{"compound": "InGa4AsSb4", "space_group": "Imm2", "method": "DFT-PBEsol", "elastic Debye temperature [K]": 250.4}
{"compound": "monoclinic CaNb2O6 (calcium metaniobate)", "space_group": "C2/m", "method": "PET-MAD-S 1.6+D3(BJ) (machine-learned potential)", "elastic Debye temperature [K]": 463.7}
{"compound": "monoclinic Sc3HfO6", "space_group": "P21/m", "method": "DFT-PBEsol", "elastic Debye temperature [K]": 580.4}
{"compound": "orthorhombic MoInO4", "space_group": "Cmmm", "method": "DFT-PBEsol", "elastic Debye temperature [K]": 516.8}
{"compound": "rhombohedral SrAuAg2", "space_group": "R3m", "method": "DFT (LDA)", "elastic Debye temperature [K]": 203.3}
{"compound": "monoclinic CsRbPuO2Br4", "space_group": "Cm", "method": "MACE-MPA-0 (machine-learned potential)", "elastic Debye temperature [K]": 113.5}
{"compound": "Ti3MoCo2SiGe2", "space_group": "Pm", "method": "SevenNet-0 (machine-learned potential)", "elastic Debye temperature [K]": 332.4}
{"compound": "Ag3GeTe4", "space_group": "Pmn21", "method": "PET-OMAD-S (machine-learned potential)", "elastic Debye temperature [K]": 133.7}
{"compound": "orthorhombic Pt3ZnPb2", "space_group": "Cmcm", "method": "DFT-r2SCAN", "elastic Debye temperature [K]": 180.6}
{"compound": "orthorhombic Zr2In", "space_group": "Cmcm", "method": "DFT-PBEsol", "elastic Debye temperature [K]": 308.6}
{"compound": "cubic CdSn3Te4", "space_group": "Pm-3m", "method": "DFT-PBEsol", "elastic Debye temperature [K]": 212.7}
{"compound": "monoclinic CdSnAsSb", "space_group": "Cm", "method": "DFT-PBEsol", "elastic Debye temperature [K]": 183.6}
{"compound": "cubic ordered NbCoSi0.75Ge0.25", "space_group": "P-43m", "method": "DFT-HSE06", "elastic Debye temperature [K]": 556.0}
{"compound": "trigonal ordered Fr2KI1.5Cl1.5", "space_group": "P-3m1", "method": "SG4", "elastic Debye temperature [K]": 98.80}
{"compound": "monoclinic Ti4Co2Al5", "space_group": "P2/m", "method": "DFT-r2SCAN", "elastic Debye temperature [K]": 573.4}
{"compound": "monoclinic InAgCu6Ni4Sn4", "space_group": "C2/m", "method": "PET-OMat-S (machine-learned potential)", "elastic Debye temperature [K]": 242.4}
{"compound": "orthorhombic Ta4Re3Ir", "space_group": "Pmmm", "method": "PET-OMAD-S (machine-learned potential)", "elastic Debye temperature [K]": 314.8}
{"compound": "orthorhombic Hf2Zr3Rh3", "space_group": "Immm", "method": "DFT-PBEsol", "elastic Debye temperature [K]": 251.5}
{"compound": "orthorhombic Hf2Zr2CN", "space_group": "Cmmm", "method": "DFT-PBEsol", "elastic Debye temperature [K]": 424.2}
{"compound": "orthorhombic CaCuO2", "space_group": "Cmmm", "method": "DFT-PBEsol", "elastic Debye temperature [K]": 481.5}
{"compound": "monoclinic Pd3AsSe", "space_group": "C2/m", "method": "DFT-r2SCAN", "elastic Debye temperature [K]": 206.6}
{"compound": "tetragonal YGe2TaO8", "space_group": "I-4m2", "method": "DFT-PBEsol", "elastic Debye temperature [K]": 533.0}
{"compound": "orthorhombic Ba2CdP2", "space_group": "Ibam", "method": "PET-OMat-S (machine-learned potential)", "elastic Debye temperature [K]": 190.1}
{"compound": "monoclinic Ga3BNP3", "space_group": "Cm", "method": "DFT-PBEsol", "elastic Debye temperature [K]": 544.3}